crystal	system	method	remark	thermochemical reaction threshold ΔE(0 K) [eV]
gas-phase dissociative ionization e⁻ + AlMe(Me-amd) → Al(Me-amd)⁺ + CH3 + 2 e⁻	Me-amd: N,N'-dimethylacetamidinato	CCSD(T)//ωB97X-D3(BJ)	not checked against measurements	8.63
gas-phase reaction e + POCl2 → PCl2 + O⁺ + 2e	-	B2GP-PLYP-D3(BJ)//ωB97X-D3(BJ)	not checked against measurements	18.43
gas-phase dissociative electron attachment e⁻ + InH(OEt) → InH⁻ + OEt	-	B2GP-PLYP-D3(BJ)//ωB97X-D3(BJ)	not checked against measurements; a structure keeps a stray imaginary mode	1.60
electron-attachment-induced cleavage of vapor-phase LuBr3 into neutral LuBr2 and the atomic bromine anion	-	PBE0-D3(BJ)//ωB97X-D3(BJ)	not checked against measurements	1.23
gas-phase dissociative ionization e⁻ + GaMe(OtBu) → Ga(OtBu) + CH3⁺ + 2 e⁻	-	PBE0-D3(BJ)//ωB97X-D3(BJ)	not checked against measurements	10.94
gas-phase dissociative ionization e⁻ + tBuF → CH3CFCH3⁺ + CH3 + 2 e⁻	parent molecule: tert-butyl fluoride	PBE0-D3(BJ)//ωB97X-D3(BJ)	-	10.74
the gas-phase dissociative electron attachment e⁻ + MoO2Br → MoO2 + Br⁻	-	PBE0-D3(BJ)//ωB97X-D3(BJ)	not checked against measurements	0.66
gas-phase dissociative electron attachment e⁻ + BMeF → BF + CH3⁻	-	PBE0-D3(BJ)//ωB97X-D3(BJ)	not checked against measurements	2.47
gas-phase dissociative electron attachment e⁻ + BMe2(OCH2CF3) → BMe2⁻ + OCH2CF3	-	ωB97M-V//ωB97X-D3(BJ)	not checked against measurements	5.89
gas-phase ion-pair formation e⁻ + MgCp(NCO) → MgCp⁺ + NCO⁻ + e⁻	-	ωB97M-V//ωB97X-D3(BJ)	not checked against measurements	7.87
gas-phase dissociative electron attachment e⁻ + SnMe3(OMe) → SnMe3 + OCH3⁻	-	PBE0-D3(BJ)//ωB97X-D3(BJ)	not checked against measurements	1.93
gas-phase dipolar dissociation e⁻ + W(NH2) → W⁺ + NH2⁻ + e⁻	-	CCSD(T)//ωB97X-D3(BJ)	not checked against measurements; a ground state's spin is unsure	10.72
the gas-phase dissociative ionization e⁻ + ZrF4(CO) → ZrF4 + CO⁺ + 2 e⁻	-	PBE0-D3(BJ)//ωB97X-D3(BJ)	not checked against measurements	14.25
gas-phase dissociative electron attachment e⁻ + MgEt2 → MgEt⁻ + C2H5	-	PBE0-D3(BJ)//ωB97X-D3(BJ)	not checked against measurements	1.35
gas-phase electron-impact dissociative ionization e + Ni(NH2)2 → Ni(NH2)⁺ + NH2 + 2e	-	r²SCAN-D4//ωB97X-D3(BJ)	not checked against measurements	11.00
gas-phase dissociative electron attachment e⁻ + MnCp → Mn + Cp⁻	-	ωB97M-V//ωB97X-D3(BJ)	not checked against measurements	0.40